crystal; system; functional; remark; result
Si vacancy near the SiO₂/Si(111) interface; 1.5 Å into the Si from interface 2, at a site bonded to 4 Si; HSE06; one site in one model; "net spin polarization N↑ − N↓ in charge state -2 0.00 Bohr magnetons; shortest Si-Si distance across the vacancy in charge state -2 2.58 Å"
ordinary Si-Si bond in the interfacial region of SiO₂ on relaxed Si₀.₅Ge₀.₅(001); 0.7 Å into the Si0.5Ge0.5 from interface 2, at a site bonded to 1 Ge + 1 O + 2 Si; HSE06; one site in one model; "net spin polarization N↑ − N↓ in charge state 0 0.00 Bohr magnetons; shortest distance across the site, Si-Si (charge state 0) 2.44 Å"
O_i near the a-ZrO₂/a-Al₂O₃ interface; charge-dependent bonding (0: 2 Al + 1 O, -2: 4 Al), 5.5 Å within a-Al₂O₃ from interface 1; HSE06; one site in one model; "net spin polarization N↑ − N↓ in charge state 0 0.00 Bohr magnetons; nearest-neighbor distance of the O atom, to O, charge state 0 1.428 Å; q_IAO(O), charge state 0 -0.43 e"
one P atom on free-standing monolayer h-BN with a four-atom hole (one N and its three neighbours); at the point of landing; RPBE-D3(0) on r2SCAN+rVV10 geometries; bonds of the sheet break open; "total magnetic moment μ_tot (spin contribution) 1 Bohr magnetons; largest antiparallel local magnetic moment (magnitude, within the PAW sphere) 0.09 Bohr magnetons; max. local moment magnitude (PAW sphere) 0.32 Bohr magnetons"
interstitial oxygen close to the interface between Al₂O₃ and GaN(0001); at 5.1 Å from interface 2 into amorphous Al₂O₃ (GaN (000-1), N face, against Al₂O₃), q = 0: bonded to 2 Al + 1 O, q = -2: bonded to 3 Al; HSE06; one site in one model; "net spin polarization N↑ − N↓ in charge state -2 0.00 Bohr magnetons; d_min of the O atom (bond to Al, q = -2) 1.828 Å; q_IAO(O), charge state -2 -0.89 e"
In-site Hf near the a-HfO₂/a-In₃GaZn₂O₈ interface; interface 1, depth 4.6 Å into a-In₃GaZn₂O₈, 6 oxygen neighbors; HSE06; one site in one model; "net spin polarization N↑ − N↓ in charge state +1 0.00 Bohr magnetons; d_min of the Hf atom (bond to O, q = +1) 1.993 Å; q_IAO(Hf), charge state +1 1.59 e"
N vacancy complexed with H near the interface of coherently strained Al₀.₂₅Ga₀.₇₅N on GaN(0001); 1.0 Å into the Al0.25Ga0.75N from interface 1, the Ga face, (0001), of GaN against Al0.25Ga0.75N; HSE06; "one site in one model; the passivant doesn't stay bonded at the defect"; "net spin polarization N↑ − N↓ in charge state +2 0.00 Bohr magnetons; q_IAO(H), charge state +2 -0.17 e"
V_O–F complex near the Si(001)/Si₄O₅N₂ interface; z = 0.6 Å into amorphous Si₄O₅N₂, with z = 0 at interface 1; HSE06; one site in one model; "net spin polarization N↑ − N↓ in charge state +1 0.00 Bohr magnetons; d_min of the F atom (bond to Si, q = +1) 1.600 Å; q_IAO(F), charge state +1 -0.54 e"
nitrogen substituting for oxygen together with added fluorine near the amorphous SiO₂/amorphous InGaZnO₄ interface; z = 1.3 Å into amorphous InGaZnO₄, with z = 0 at interface 1; HSE06; "one site in one model; its depth differs with its charge"; "net spin polarization N↑ − N↓ in charge state +5 1 Bohr magnetons; Hirshfeld spin on the main spin-bearing atom, N, q = +5 0.44 Bohr magnetons"
Ge vacancy near the SiO₂/Ge(001) interface; 0.8 Å into the Ge from interface 1, at a site bonded to 2 Ge + 2 O; HSE06; "one site in one model; the defect moves or rebonds away from this site"; "net spin polarization N↑ − N↓ in charge state -3 1 Bohr magnetons; shortest O-Ge distance across the vacancy in charge state -3 1.81 Å; Hirshfeld spin on the main spin-bearing atom, Ge, q = -3 0.16 Bohr magnetons"
H_i near the a-La₂O₃/a-SiO₂ interface; charge-dependent bonding (+1: 1 La + 1 O, -1: 4 La), 2.8 Å within a-La₂O₃ from interface 1; HSE06; "one site in one model; the H stays a proton, with its electrons on the stack's own atoms"; "net spin polarization N↑ − N↓ in charge state 0 1 Bohr magnetons; d_min of the H atom (bond to O, q = 0) 0.981 Å; q_IAO(H), charge state 0 0.31 e; Hirshfeld spin on the main spin-bearing atom, La, q = 0 0.19 Bohr magnetons"
N vacancy with 2 H atoms added near the interface between Si₃N₄ and the polar faces of GaN; 1.4 Å into the GaN from its (0001) gallium-face interface with Si₃N₄ (interface 1); HSE06; "one site in one model; its depth differs with its charge"; net spin polarization N↑ − N↓ in charge state +1 0.00 Bohr magnetons